Formula & Symmetry & Method & Remark & Alloy formation enthalpy from the P4/mbm parent compounds Hf$_2$Ni$_2$Sn and Hf$_2$Ni$_2$Al [meV/atom] \\
\hline
Hf4Ni4AlSn & P4/m & DFT (PBE) & doubtful: the cell and its end members may not have kept one structure & -8.539 \\